Ra2CuTeO6 (I4/mmm) was studied in DFT-r2SCAN, where its cell volume per atom equals 14.4 Å^3/atom.
Within DD-r2SCANH with spin-orbit coupling, Zn2PtO4 (Imma) is found to have a calculated band gap E_g of 2.83 eV.
defect chalcopyrite CdGa2S4 (I-4) was studied in DFT-r2SCAN, where its enthalpy of formation equals -0.85 eV per atom.
Within DFT-r2SCAN, AlOsO4 (Cmmm) is found to have an enthalpy of formation of -1.99 eV per atom.
Within DFT-r2SCAN, HfMo2 (P63/mmc) is found to have a total magnetic moment per atom of 0.00 μ_B/atom.
Mg2RuH6 (Fm-3m) was studied in DFT-r2SCAN, where its density equals 3.59 g/cm³ and its crystal binding energy relative to isolated atoms equals 3.04 eV per atom.
CdBeSiO4 (I-4) was studied in DFT-r2SCAN, where its density equals 4.39 g/cm³.
Within DFT-r2SCAN, K2Bi3Te6 (C2/m) is found to have a cell volume per atom of 39.6 Å^3/atom.
Within PBEsol+DMFT at 1200 K, Co4Sb2O7 (P3m1) (double counting: following, kelvin: 1200) is found to have a minimum of the magnetic-ion character at the VBM and at the CBM (DMFT, 0 if gapless or if the gap is set by a wide band) of 24 %.
Within DFT-r2SCAN, Na2(N3)F (C2/c) is found to have a density of 2.28 g/cm³, a formation energy with respect to competing phases of 15 meV atom⁻¹ and a crystal binding energy relative to isolated atoms of 3.96 eV per atom.
Within DFT-r2SCAN, Ra2SbSe (C2/m) is found to have a cell volume per atom of 42.2 Å^3/atom.
Within DFT-r2SCAN, CoBeB (Cmcm) is found to have a density of 5.64 g/cm³ and a Fermi-level density of states of 0.33 per eV per atom.
As measured, Fe2O3 (hematite, R-3c) has a band gap of 2.3 eV (298 K, n-type). diiron trioxide (Cc) was studied in r2SCAN+U, where its calculated band gap E_g equals 2.85 eV.
ScRhSi (Pnma) was studied in DFT-r2SCAN, where its total magnetic moment per atom equals 0.00 μ_B/atom.
CaH2 (Fm-3m) was studied in DFT-PBE, where its total magnetic moment per atom equals 0.00 μ_B/atom.
Y2RhAs (Cmcm) was studied in DFT-PBE, where its enthalpy of formation equals -1.09 eV per atom.